Simulation summary

* Tl2AgNp3S8 in Cm, No. 8: r2SCAN+rVV10 shifted to the HSE06 gap calculated energy difference ΔE (absorption onset minus band gap) 0.05 eV, direct-transition absorption onset at α = 10 × 10⁴ cm⁻¹ 0.65 eV, linear absorption coefficient (direct transitions, 589 nm) 16 per μm, ideal solar cell efficiency η (thickness L = 0.5 μm, direct absorption) 18.5 %
* C8H10BaN4O8 in P-1, No. 2: r2SCAN+SOC valence-band spin splitting Δ_v 0.00 meV, linear-in-k valence-band spin-splitting parameter 0.00 eV Å, SOC-induced conduction-band spin splitting 0.00 meV, linear spin-splitting coefficient of the conduction band 0.00 eV Å
* Zr2VMn3 in R-3m, No. 166: r²SCAN density of states at the Fermi energy 0.50 per eV per atom
* RbCoHfS3 in P2_1/m, No. 11: r²SCAN average Bader charge of Rb 0.83 e, average Bader charge of Co 0.55 e, average Bader charge of Hf 2.17 e, average Bader charge of S -1.19 e
* Y4AgTe2Se in P2/m, No. 10: r2SCAN+rVV10 heat of formation -1.35 eV atom⁻¹
* palladium pyrophosphate in C2/m, No. 12: r²SCAN stiffness matrix element C46 53.9 GPa
* LaNi2In5 in Immm: r²SCAN shortest Ni–In bond length 2.51 Å, shortest La–Ni bond length 3.46 Å
* C14H14Cl2HgN2O in P-1, No. 2: HSE06 calculated lowest direct bandgap 2.84 eV, calculated band-gap energy (incl. SOC) 2.79 eV, calculated minimum direct band gap with spin-orbit coupling 2.84 eV